Calculated properties

Task: estimate the r2SCAN result for GaHf3N2 (P63/mmc, No. 194) (face: (0 0 1), rich: N).
Answer: minimum surface energy among (001) terminations at the N-rich end of the chemical potential range 1.77 J/m^2 and work function of the most stable (001) termination in the N-rich limit 4.19 eV

Q: What does r2SCAN give for Ti2AlN (P63/mmc) (face: (0 0 1), rich: N)?
A: The minimum surface energy among (001) terminations at the N-rich end of the chemical potential range is 1.70 J/m^2 and the work function of the most stable (001) termination in the N-rich limit is 4.00 eV.